| Crystal | Theory | Remark | Result |
|---|---|---|---|
| gas-phase reaction Zr(allyl)Cl3 → ZrCl3 + allyl | ωB97M-V//PBE0-D3(BJ) | not checked against measurements | bond dissociation enthalpy at 298 K 263.7 kJ/mol; Gibbs energy of reaction at 298 K and 1 bar 213 kJ/mol; Gibbs energy of reaction at 500 K and 1 bar 179 kJ/mol; Gibbs energy of reaction at 700 K and 1 bar 144 kJ/mol |
| the gas-phase reaction GaH2I → GaH2 + I | ωB97M(2)//PBE0-D3(BJ) | not checked against measurements | bond dissociation enthalpy at 298 K 321.2 kJ/mol |